| Crystal | Case | Method | Remark | Initial-state O 1s core-level binding energy shift relative to the O average in the defect-free film [eV] | Initial-state oxygen 1s core-electron binding energy minus that of the same atom without the defect [eV] |
|---|---|---|---|---|---|
| a-InGaZnO$_4$ model prepared by cooling at 3 K/ps | O atom (bonded to 1 In, 2 Ga and 1 Zn; 2.77 Å from the defect) at an O vacancy holding two H (charge 0; as two H on metals; the missing O was bonded to 3 Ga; nearest metals Ga at 1.6 Å, Ga at 2.1 Å, Ga at 2.8 Å, Ga at 2.9 Å and Zn at 3.3 Å) | r2SCAN | not checked against measurements; a learned potential made the glass; includes a lasting rearrangement of the glass; with the core hole its sign may differ | 0.13 | 0.20 |